DFT results

Crystal & Method & Remark & Enthalpy of activation, ΔH‡, at T = 298 K for one step [kJ mol⁻¹] \\
\hline
gas-phase reaction GeCl3(NEtMe) → GeHCl3 + MeN=CHMe & ωB97M-V//PBE0-D3(BJ) in PySCF & not checked against measurements & 268.3 \\